According to rev-vdW-DF2, Al(CH3)2Cl_ads → Al(CH3)Cl_ads + CH3_ads on the Al/Sc-terminated (111) face of Al3Sc (areal density of preadsorbed Sc = 10.3 nm⁻²) (in-plane cell area 1.16 nm²) (remark: the barrier may be too high, as the path starts above the reactants' lowest state) has a r(Al···C) of the scissile bond in the transition structure of 2.48 Å, a magnitude of the imaginary vibrational wavenumber at the saddle point, slab kept rigid of 133 cm⁻¹, a Q_ads^TS (Bader, net) of -1.88 e and a ZPE(TS) − ZPE(reactant state) of -0.06 eV.
At the rev-vdW-DF2 level, decomposition of adsorbed Al(CH3)2F to adsorbed Al(CH3)F and adsorbed CH3 on Al/Ru-terminated RuAl(110) shows a r(Al···C) of the scissile bond in the transition structure of 2.32 Å, a magnitude of the imaginary vibrational wavenumber at the saddle point, slab kept rigid of 60 cm⁻¹, a Q_ads^TS (Bader, net) of 0.04 e and a ZPE(TS) − ZPE(reactant state) of -0.01 eV.
At the rev-vdW-DF2 level, the reaction Al(CH2CHCH2)(N(CH3)2)2* → Al(N(CH3)2)2* + CH2CHCH2* on Al-terminated Ni2Al3(10-11) (remark: the barrier may be too low, as DFT didn't follow the whole path; the barrier may be far too high, as the path may not begin at the reactant's lowest pose) shows a r(Al···C) of the scissile bond in the transition structure of 3.17 Å, a magnitude of the imaginary vibrational wavenumber at the saddle point, slab kept rigid of 42 cm⁻¹, a Q_ads^TS (Bader, net) of -1.74 e and a ZPE(TS) − ZPE(reactant state) of 0.00 eV.